DFT results

compound & system & theory & remark & lattice constant a [Å] \\
\hline
zinc blende Al0.83Sc0.17N with Y on 16.7% of the cation sites & stress-free, one quasi-random Al32Sc8Y8N48 cell & DFT-PBEsol & not checked against measurements & 4.594 \\